Simulation summary

- ZnAl2O4 spinel (Fd-3m), Pt substituting for Zn, 1 in 4: r²SCAN+rVV10 (remark: doubtful: it includes the strain energy of another functional's geometry) substitutional energy 6.44 eV
- Bi4As2Se3 (P-3m1), Ge_As center, 1 in every 8 substituted: r²SCAN+D3(BJ) (remark: doubtful) substitutional energy 1.15 eV
- AgIn5Te8 (P-42m), As_Te center (next to 3 In), 1 in every 16 substituted: r²SCAN+D3(BJ) (remark: doubtful) substitutional energy 0.81 eV
- pyrochlore iridate Y2Ir2O7, F_O center (next to 2 Ir), 1 in every 28 substituted: DFT-r2SCAN substitutional energy -0.61 eV
- NaPt3O4 (Pm-3n), P substituting for O, 1 in 16: r²SCAN+D3(BJ)-ATM substitutional energy 2.27 eV
- Y4Ru3Rh (P4/mmm), Ag_Ru center (site 2 of 3), 1 in every 12 substituted: MACE-MPA-0 (machine-learned potential) substitutional energy -0.51 eV
- Mg2ScNbO6 (R3), Cl_O center (site 1 of 2), 1 in every 24 substituted: DFT-HSE06 substitutional energy 4.36 eV
- Sc4Al3N7 (C2/m), Cd_Al center (site 1 of 2), 1 in every 9 substituted: DFT-r2SCAN substitutional energy 5.31 eV
- Ba5Nb4O15 (P-3m1), Ru substituting for Nb (6-fold site), 1 in 4: SevenNet-l3i5 (machine-learned potential) substitutional energy 6.42 eV
- Sn2Si9C (P3m1), P_Si center (site 6 of 9), 1 in every 27 substituted: DFT-HSE06 substitutional energy 0.54 eV
- Ru3FeGa2 (P4/mmm), Cd_Ga center, 1 in every 8 substituted: PET-OMat-S (machine-learned potential) substitutional energy 1.88 eV
- molybdenum mononitride (P3m1), Ti_Mo center, 1 in every 18 substituted: GAM (remark: doubtful: it includes the strain energy of another functional's geometry) substitutional energy -3.18 eV
- Fe4GaAl5 (P4/mmm), In substituting for Ga, 1 in 4: PET-OMat-S (machine-learned potential) substitutional energy 0.45 eV
- NiRh2S4 (I41/amd), As_S center, 1 in every 16 substituted: DFT-PBEsol substitutional energy 0.62 eV
- Pb3Sn2S2Te3 (Cm), In_Sn center (next to 3 S and 3 Te), 1 in every 6 substituted: DFT-r2SCAN (remark: doubtful: it includes the strain energy of another functional's geometry) substitutional energy 0.07 eV
- HfTa4VC4 (P2/m), B substituting for C (next to 2 Hf, 3 Ta and 1 V), 1 in 16: DFT-PBEsol substitutional energy 0.63 eV